* alpha-GaN, Ga_N, charge +2, spin 1, about C3v symmetry, nucleus: Ga with 4 N at 1.92 to 1.95 Å, 5.01 Å from the atom with the most spin, mean of 6 alike: PBEsol on HSE06 geometries (remark: the isotropic part lacks core polarization) A_iso(⁶⁹Ga) 19.4 MHz, anisotropic part (A∥ − a_iso)/2 of the ⁶⁹Ga hyperfine interaction 2.07 MHz
* beta-Ga2O3 [C2/m], nearest-neighbor Ge_Ga–Va_Ga pair, charge -1, spin 1/2, on the Ga site with 4 O at a mean 1.84 Å and the Ga site with 4 O at a mean 1.84 Å, about Cs symmetry, nucleus: Ga with 4 O at 1.83 to 1.87 Å, 4.14 Å from the atom with the most spin, mean of 2 alike: PBEsol on HSE06 geometries (remark: this charge is never the stable one; the isotropic part lacks core polarization) A_iso(⁶⁹Ga) -13.4 MHz, anisotropic part (A∥ − a_iso)/2 of the ⁶⁹Ga hyperfine interaction 1.00 MHz
* InGaZnO4 [P2/m], nearest-neighbor F_O–Li_Zn pair, Ga and Zn ordered in rows, charge +2, spin 1, on the O site with 3 In and 1 Zn at a mean 2.12 Å, about C1 symmetry, nucleus: Ga with 5 O at 1.87 to 2.11 Å, 1.91 Å from the atom with the most spin: PBEsol on HSE06 geometries (remark: the isotropic part lacks core polarization) A_iso(⁶⁹Ga) -35.6 MHz, anisotropic part (A∥ − a_iso)/2 of the ⁶⁹Ga hyperfine interaction 0.18 MHz